With hybrid DFT (HSE06), we obtain for α-diniobium carbide (#62) a DOS within ~0.4 eV of EF of 0.217 states/eV per atom, a GH of 141.6 GPa, a Young's modulus (Voigt–Reuss–Hill average) of 357.7 GPa, a Poisson's ratio (Voigt–Reuss–Hill average) of 0.264, an isotropic aggregate VP of 7.464 km/s and an aggregate shear-wave velocity VS of 4.230 km/s.